HSE06 run on AlLaSr2Ge2O9 in P3m1, No. 156 finished: theoretical band gap = 3.78 eV
HSE06 run on B1 BaSe finished: theoretical band gap = 2.81 eV [experiment: band gap 3.42 eV (NaCl type, single crystal, 2 K, indirect, X conduction band to Gamma valence band)]
HSE06+D3 run on Nb2S3 in R-3m, No. 166 finished: theoretical band gap = 0.00 eV
HSE06 run on Mg3H4O in P-3m1, No. 164 finished: theoretical band gap = 5.50 eV